DFT results

1. SrBaTi2O6 [Amm2]: PBEsol+U (remark: doubtful) hole mass (harmonic mean over directions) 1.276 m_e
2. TiPtNi2Si4 [Pm]: r²SCAN (remark: doubtful: it includes the strain energy of another functional's geometry) formation energy -0.41 eV/atom
3. K2SnBr6 [P21/c]: r²SCAN (remark: doubtful: it includes the strain energy of another functional's geometry) energy relative to the P4/mnc structure -5.91 meV/atom
4. ordered Mg0.5Hg0.5Br2 [P-4m2]: GW (G₀W₀@LDA) calculated band gap 3.44 eV
5. AlNbO4 [Imm2]: GGA-PBEsol (remark: doubtful) electron effective mass 1.45 m_e
6. AlGa5N6 [P31m]: PET-OMat-S+D3(BJ) (machine-learned potential) volume 11.3 Å³/atom
7. YZr2Ni3Al3 [Imm2], -2.4% biaxial strain in the (001) plane: GGA-PBE volume 16.3 Å³/atom
8. AlF3 [R-3c], constrained to the RhF3 lattice: RPBE electron effective mass 0.65 m_e
9. Pb2SiO4 [I4/mmm]: GGA-PBE lowest optical phonon at the zone centre (negative if imaginary) -85.93 cm⁻¹
10. Ca2ZnCl6, ultrathin sheet: PBE+D3(BJ) ionization potential 7.86 eV
11. Cs2NaScI6 [Fm-3m]: GGA-PBEsol (remark: without LO-TO splitting) highest zone-center phonon 210 cm-1
12. HfSSe [P21/m], +0.8% uniaxial strain parallel to [001]: PBE+D3(BJ) (remark: without LO-TO splitting) highest zone-center phonon 310 cm-1
13. TiSi2O6 [C2/c]: r²SCAN (remark: doubtful) electron effective mass 7.84 m_e
14. C54-TiSi2, +3% uniaxial strain parallel to [001]: GGA-PBEsol density of states within about 0.2 eV of the Fermi level 0.397 states/eV per atom
15. TaNb2VO10 [Pm], external pressure of 12 GPa: PBE+U calculated smallest direct gap 2.160 eV
16. ordered Sn0.25Ge0.5Si0.25O2 [C2/m], +1% equibiaxial strain in (001): PBEsol+D3 electron effective mass 0.24 m_e
17. Y2Sc2GaN5 [R3m]: GGA-PBEsol formation energy -1.55 eV/atom
18. ordered BaHf0.25Zr0.25Ti0.5O3 [I4/mmm]: GGA-PBEsol hole mass (harmonic mean over directions) 1.199 m_e
19. La2NiIn5Ga5 [I-4m2], +0.8% equibiaxial strain in (001): GGA-PBE volume 24.1 Å³/atom
20. YAlO3 [R-3c], -2% equibiaxial strain in (0001): PET-MAD-S 1.6 (machine-learned potential) energy relative to the unstrained cell 13.08 meV/atom, mean in-plane stress, positive in tension -10.58 GPa
21. ReSSe [P-3m1], +1% equibiaxial strain in (0001): PBE+D3(BJ) lattice constant a 3.188 Å, lattice constant c 12.35 Å, density 9.085 g/cm³, mean distance to the nearest neighbour 2.434 Å, shortest distance from Se to its first shell of neighbours 2.580 Å, longest distance from Se to its first shell of neighbours 2.580 Å
22. FeSi [P6/mmm]: GGA-PBEsol density of states within about 0.2 eV of the Fermi level 0.730 states/eV per atom, spin polarisation near the Fermi level -61.59 %, largest spin moment on one atom 1.198 μB
23. Ge3Si [P-4m2], +0.75% uniaxial strain along [100]: GGA-PBE lowest optical phonon at the zone centre (negative if imaginary) 86.25 cm⁻¹
24. AuSb4 [C2/c]: r²SCAN density 8.149 g/cm³, mean distance to the nearest neighbour 2.799 Å, lattice constant a 6.496 Å, lattice constant b 12.44 Å, lattice constant c 6.995 Å, β of the conventional cell 99.60 °